DFT results

Crystal & Space group & Theory & Remark & Result \\
\hline
LaAu4Sn3 & P4/mmm & PBEsol & without LO-TO splitting & maximum zone-center phonon frequency (no LO-TO splitting) 200 cm^-1 \\
Ag$_{2}$Br$_{2}$Cl$_{2}$Mg & Cmmm & SevenNet-0+D3(BJ) (machine-learned potential) & - & K$_{0}$ 31 GPa \\
Al$_{2}$Co$_{3}$Cu & P4/mmm & PBEsol & - & K$_{0}$ 194 GPa \\
Ir$_{3}$Mg$_{4}$Pd$_{3}$Ta$_{2}$ & P4/mmm & PET-OMat-S (machine-learned potential) & - & V/N 15.9 Å3/atom \\